DFT results

r²SCAN+rVV10 gives NH3 on fluorinated alpha-Al2O3(0001) with 15.3 bridge-bonded F per nm² (coverage 0.73 per nm², intact) a minimum nonbonded N(ads)···Al(surf) distance of 3.16 Å and a largest Δr(N–H) upon adsorption of 0.000 Å.